* Cu2O(100) with bridging OH at an areal density of 5.6/nm², standing in for copper's native oxide, bis(ethylcyclopentadienyl)ruthenium adsorbed on a full inhibitor layer of 3-hexyne (bound by hexyne + H* → C6H11*; 2.8 per nm²), less one molecule per cell,, slab cell with a surface area of 1.43 nm²: r2SCAN+rVV10 shortest distance from the molecule's H to the surface's Cu 2.71 Å, height of the precursor's Ru above the undisturbed layer's top heavy atom -0.4 Å, net Bader charge of the adsorbed molecule 0.00 e